According to r²SCAN, monoclinic Li$_{7}$Si$_{2}$NO$_{10}$ in Cm has a total magnetic moment per atom of 0.00 μB per atom. At the GGA-PBE level, monoclinic Zn$_{2}$N$_{2}$H$_{14}$B$_{2}$ in Cm shows a total magnetic moment per atom of 0.00 μB per atom. At the r2SCAN+rVV10 level, trigonal Nb$_{2}$C (niobium carbide) in P-3m1 shows a total magnetic moment per atom of 0.00 μB per atom. According to r²SCAN, tetragonal LiPaN$_{2}$ (lithium protactinium nitride) in I4$_{1}$/amd has a total magnetic moment per atom of 0.00 μB per atom. At the r2SCAN+rVV10 level, triclinic CrMnP$_{8}$ (chromium manganese phosphide) in P1 shows a total magnetic moment per atom of 0.10 μB per atom. At the r2SCAN+rVV10 level, tetragonal PdCs$_{2}$Br$_{4}$F$_{2}$ in I4/mmm shows a total magnetic moment per atom of 0.00 μB per atom. According to GGA-PBE, cubic intermetallic Li$_{7}$Al in Pm-3 has a total magnetic moment per atom of 0.00 μB per atom. According to r2SCANh, Lu2ZnHfO6 in P21 has a total magnetic moment per atom of 0.00 μB per atom. At the rev-vdW-DF2 level, Zn(OCN)2 in C2/m shows a total magnetic moment per atom of 0.00 μB per atom. According to r²SCAN, tetragonal MnV$_{2}$O$_{6}$ (manganese vanadium oxide) in I4/mmm has a total magnetic moment per atom of 0.00 μB per atom. According to r2SCAN+U, monoclinic Sr$_{2}$BiCoO$_{6}$ (strontium bismuth cobalt oxide) in P2$_{1}$/c has a total magnetic moment per atom of 0.00 μB per atom. According to GGA-PBE, rhombohedral Nb$_{2}$PSe$_{2}$ in R-3m has a total magnetic moment per atom of 0.00 μB per atom. According to r²SCAN, orthorhombic intermetallic W$_{2}$ReCo in Cmcm has a total magnetic moment per atom of 0.58 μB per atom. At the r²SCAN level, orthorhombic Ba$_{3}$MgO$_{4}$ (barium magnesium oxide) in Cmc2$_{1}$ shows a total magnetic moment per atom of 0.00 μB per atom. According to r2SCAN+rVV10, monoclinic Tl$_{4}$Cs$_{2}$SbF$_{9}$ in Cm has a total magnetic moment per atom of 0.00 μB per atom. According to r²SCAN, FeO(SO4) in P4/n (remark: the magnetic order is undecided) has a total magnetic moment per atom of 0.57 μB per atom. According to GGA-PBE, orthorhombic BaGd$_{2}$O$_{4}$ (barium gadolinium oxide) in Cmcm has a total magnetic moment per atom of 0.00 μB per atom. At the r²SCAN level, monoclinic GdVWO$_{6}$ (gadolinium vanadium tungsten oxide) in Pc shows a total magnetic moment per atom of 0.00 μB per atom. At the r2SCAN+rVV10 level, tetragonal Ac$_{2}$GdO$_{4}$Br in P4/mmm (remark: the magnetic order is undecided) shows a total magnetic moment per atom of 0.88 μB per atom. According to GGA-PBE, Cr2Co4GeSi in P4/mmm has a total magnetic moment per atom of 1.00 μB per atom. At the r²SCAN level, EuSc2O4 in Cmcm, no. 63 shows a total magnetic moment per atom of 0.00 μB per atom. According to r²SCAN, rhombohedral Ca$_{3}$Ni$_{5}$O$_{12}$ (calcium nickel oxide) in R3 (remark: the magnetic order is undecided) has a total magnetic moment per atom of 0.10 μB per atom. At the GGA-PBE level, tetragonal SmTaO$_{4}$ (samarium tantalum oxide) in I4$_{1}$/amd (remark: 4f moments left out) shows a total magnetic moment per atom of 0.00 μB per atom. According to r2SCAN+U, LiCrMoO4 in C2/c has a total magnetic moment per atom of 0.00 μB per atom.